DFT results

| compound | space group | system | theory | result |
|---|---|---|---|---|
| Bi14O16(SO2)(SO4)4 | C2 | - | r2SCAN | electron mass (along b) 0.70 m_e; electron mass (at 5° from the normal to the ab plane) 1.1 m_e; electron mass (at 5° from a) 4.5 m_e |
| BaAlSi | Pnma | - | r2SCAN | mean Bader charge (Ba) 1.20 e; mean Bader charge (Al) 1.07 e; mean Bader charge (Si) -2.27 e |
| KCdNpCl6 | P-31c | - | r²SCAN+U | field gradient Vzz (Cl) -5.22 ×10²¹ V/m²; field gradient's asymmetry (Cl) 0.88; quadrupole coupling size (Cl) 10.3 MHz; highest NQR line (Cl) 5.78 MHz |
| SnGeO3 | R-3 | Sn-119 Mossbauer data | r²SCAN+rVV10 | isomer shift against CaSnO3 or SnO2 (Sn) 2.92 mm/s; quadrupole splitting (Sn) 2.00 mm/s; field gradient Vzz (Sn) -24.1 ×10²¹ V/m²; field gradient's asymmetry (Sn) 0.00 |